First-principles data

the reaction Hf(NH)Cl3* → Hf(NH)Cl2* + Cl* on Hf/N-terminated HfN(100) by r2SCAN+rVV10//rev-vdW-DF2 (remark: the same calculation in rev-vdW-DF2 missed its lab check) -> forward barrier E$_{a}$,fwd, referenced to the adsorbed reactant 0.96 eV
the reaction RuF5* → RuF4* + F* on Ru(0001) precovered with 13.8 Al per nm², 1.02 nm² cell by optB88-vdW//rev-vdW-DF2 (remark: the same calculation in rev-vdW-DF2 missed its lab check on clean surfaces' barriers; further bonds break past the saddle) -> transition-state energy relative to the gas-phase reactant -6.97 eV, transition-state destabilisation relative to the clean surface, both energies referenced to the gas (positive = less stable) -2.74 eV
amorphous In-Zn-O with In:Zn = 1:2, O atom (bonded to 1 In and 3 Zn at 1.95 to 2.18 Å), quenched structure 6, no defects by HSE06 on r2SCAN geometries (remark: such values missed their lab check; a learned potential made the glass) -> electric quadrupole coupling constant C_Q of the O-17 nucleus -1.45 MHz
aqueous [WO3(C3H4O3)]²⁻, distorted trigonal bipyramidal, singlet, ligand bound by 1 alcohol O and 1 carboxyl O; ligand, in any protonation state: L-lactate by B3LYP-D4/C-PCM with no outer waters -> interatomic distance between W and the ligand's alcohol O 1.977 angstrom, W–O(carboxyl) bond length 2.269 angstrom, tungsten–oxo bond distance 1.775 angstrom
(101) surface of α-cristobalite SiO$_{2}$ with 4.9 Q³ silanols/nm², band of the O-H stretch of OH bonded to Hf (one mode per cell) at the reacting site after the step Hf-O-H* + TiCl4 → Hf-O-TiCl3* + HCl (earlier: HfCl4 binds at O-H and loses Cl as HCl, then H2O replaces the grafted group's Cl with OH, releasing HCl (three times)), in-plane cell area of 1.6 nm² by rev-vdW-DF2 (remark: not checked against measurements; the product may have lower forms) -> infrared intensity per cell for polarization perpendicular to the surface 30 km/mol
AlN in No. 186, decohesion between adjacent (11-22) planes, wurtzite, interlocking corrugated cut (0.31 Å interlock), Al termination facing N termination by r2SCAN (remark: not checked against measurements; may depend on the slab's thickness; this cut was chosen for its relaxed work, and a flat one may break fewer bonds) -> unrelaxed work of separation (both surfaces combined) 8.88 J/m^2, rigid W$_{sep}$ per broken bond 2.91 eV
Si–Si bond cleavage in the silicon cluster model SiF$_{3}$-SiH$_{3}$ by OH⁻ in the presence of N(CH$_{3}$)$_{4}$⁺ in aqueous solution, associative route in 1 M pre-associated etchant with 3 extra explicit solvent waters by LC-ωPBE-D3(BJ)/SMD//B3LYP-D4 (remark: this method missed its lab check; no saddle was found, so a constrained structure stands in for it) -> free energy of TS1 (Si–O formation with H transfer) relative to the isolated reactants at 25 °C 35.9 kJ mol⁻¹
rhombohedral YOF in R-3m, interstitial K by DD-RSH-CAM (remark: this charge state isn't settled) -> nearest-neighbour distance d$_{NN}$ of K (neighbour: F), charge +1 2.35 angstrom, nearest-neighbour distance d$_{NN}$ of K (neighbour: F), charge -2 2.35 angstrom, nearest-neighbour distance d$_{NN}$ of K (neighbour: F), charge -3 2.34 angstrom
HfSiO$_{4}$ in No. 141, yttrium–aluminum complex (Y$_\text{Hf}$–Al$_\text{Si}$), q = -1, S = 1/2, approximate Cs symmetry by PBEsol on HSE06 geometries -> total aluminum spin population -0.01 electrons, total hafnium spin population -0.02 electrons, total oxygen spin population 1.03 electrons, total silicon spin population 0.00 electrons, total yttrium spin population 0.00 electrons
polar orthorhombic Hf$_{0.5}$Zr$_{0.5}$O$_{2}$(111) thin film (space group Pca2_1) with platinum (111) top and bottom electrodes shorted together, 6 cation planes thick, ordered alloy, fcc Pt strained to fit the film, abrupt single-domain model, polarization counted from cubic fluorite, with 1 O added for each outermost cation at its top interface, polarized away from the top interface by LDA on r2SCAN+rVV10 geometries (remark: not checked against measurements; an electrode reconstructed; an electrode reconstructed in the reference capacitor) -> change in electron barrier height at the top interface relative to the stoichiometric interface 0.59 eV
amorphous In-Zn-O with In:Zn = 2:1, O atom (neighbours Zn at 1.86 Å (which has 4 O), Zn at 1.90 Å (4 O), In at 2.09 Å (6 O); 2.34 Å from the defect) at interstitial H (charge -1; as H on metal; nearest metals In at 1.9 Å, In at 2.0 Å, Zn at 2.5 Å, Zn at 2.8 Å and In at 3.0 Å) by r2SCAN (remark: such values missed their lab check; a learned potential made the glass; usually not the lowest form at this charge) -> electric quadrupole coupling constant C_Q of the O-17 nucleus 5.26 MHz, electric field gradient asymmetry parameter 0.52
HOCl + SiH$_{3}$(GeH$_{3}$) → HCl + GeH$_{2}$(OH)(SiH$_{3}$) (in water), non-ionized species at 1 mol·L⁻¹ in pure water, solvent not modeled explicitly by ωB97M-V/C-PCM//B3LYP-D4 (remark: checked against only a few measurements) -> ΔG$_{rxn}$ at 25 °C -262.6 kJ mol⁻¹